Calculated properties

formula  system  method  remark  result
clean Ag(111) single-crystal surface  ordered monolayer of the thiol C6HF5S (R-SH → RS* + ½ H2, R = pentafluorophenyl)  r2SCAN+rVV10 on rev-vdW-DF2 geometries  this kind of calculation missed its lab check; without the metal adatoms that real thiolates bind  surface coverage that minimizes the energy per molecule (out of 2.78, 3.47 and 3.97) 3.47 molecules/nm²
bare (100)-oriented TiN surface  ordered monolayer of the phosphonic acid C18H39O3P (R-PO(OH)2 → RPO3H* + ½ H2, R = octadecyl)  optB88-vdW on rev-vdW-DF2 geometries  this kind of calculation missed its lab check  surface coverage that minimizes the energy per molecule (out of 3.2, 3.74 and 4.48) 4.48 molecules/nm²
clean Au(111) single-crystal surface  ordered monolayer of the amine C10H6F17N (R-NH2 → RNH2*, R = 1H,1H,2H,2H-perfluorodecyl)  rev-vdW-DF2  this kind of calculation missed its lab check; without the herringbone reconstruction  surface coverage that minimizes the energy per molecule (out of 2.29, 2.75 and 3.43) 2.29 molecules/nm²
clean Rh(111) single-crystal surface  ordered monolayer of the carboxylic acid C7H6O2 (R-COOH → RCOO* + ½ H2, R = phenyl)  optB88-vdW on rev-vdW-DF2 geometries  this kind of calculation missed its lab check  surface coverage that minimizes the energy per molecule (out of 3.22, 4.02 and 4.6) 4.02 molecules/nm²
clean β-Ga$_{2}$O$_{3}$(010) slab  ordered monolayer of the sulfonic acid C10H5F17O3S (R-SO3H → RSO3* + H*, R = 1H,1H,2H,2H-perfluorodecyl, H* on a surface anion)  BEEF-vdW on rev-vdW-DF2 geometries  this kind of calculation missed its lab check  most favorable packing density by energy per molecule (1.46 or 2.91) 1.46 molecules/nm²
clean Ir(111) single-crystal surface  ordered monolayer of the alkyne C20H38 (R-C≡CH → RCC* + ½ H2, R = octadecyl)  optB88-vdW on rev-vdW-DF2 geometries  this kind of calculation missed its lab check  surface coverage that minimizes the energy per molecule (out of 3.93, 4.49 and 5.24) 3.93 molecules/nm²
bare tetragonal SrTiO3(001), TiO2-ended  ordered monolayer of C6H6O (R-OH → RO* + H*, R = phenyl, H* on a surface anion)  rev-vdW-DF2  this kind of calculation missed its lab check  surface coverage that minimizes the energy per molecule (out of 2.2, 3.3 and 4.95) 2.20 molecules/nm²
bare Pt(111)  ordered monolayer of the phosphonic acid C12H27O3P (R-PO(OH)2 → RPO3* + H2, R = dodecyl)  r2SCAN+rVV10 on rev-vdW-DF2 geometries  this kind of calculation missed its lab check  surface coverage that minimizes the energy per molecule (out of 3.75, 4.28 and 5) 4.28 molecules/nm²
bare (10$\bar{1}$0)-oriented GaN surface  ordered monolayer of the thiol C6H5F9S (R-SH → RS* + H*, R = 1H,1H,2H,2H-perfluorohexyl, H* on a surface anion)  optB88-vdW on rev-vdW-DF2 geometries  this kind of calculation missed its lab check  surface coverage that minimizes the energy per molecule (out of 2.03, 2.43 and 3.04) 2.03 molecules/nm²
clean Nb(110) single-crystal surface  ordered monolayer of the carboxylic acid C11H5F17O2 (R-COOH → RCOO* + ½ H2, R = 1H,1H,2H,2H-perfluorodecyl)  rev-vdW-DF2  this kind of calculation missed its lab check; at one density or more, a carboxylate has bent over, and binds through its carbon too  surface coverage that minimizes the energy per molecule (out of 2.61, 3.26 and 3.72) 3.26 molecules/nm²
rutile TiO$_{2}$, clean (110) surface  ordered monolayer of the carboxylic acid C7H5F9O2 (R-COOH → RCOO* + H*, R = 1H,1H,2H,2H-perfluorohexyl, H* on a surface anion)  rev-vdW-DF2  this kind of calculation missed its lab check; sensitive to the slab's thickness; at one density or more, protons moved, so the layer isn't quite the equation's product  surface coverage that minimizes the energy per molecule (out of 2.09, 2.61 and 3.49) 2.09 molecules/nm²
bare (10$\bar{1}$0)-oriented AlN surface  ordered monolayer of the phosphonic acid C2H7O3P (R-PO(OH)2 → RPO3H* + H*, R = ethyl, H* on a surface anion)  BEEF-vdW on rev-vdW-DF2 geometries  this kind of calculation missed its lab check; at one density or more, protons moved, so the layer isn't quite the equation's product; at one density or more, the molecules pull a cation off the surface, and may etch it  surface coverage that minimizes the energy per molecule (out of 2.59, 3.24 and 4.32) 3.24 molecules/nm²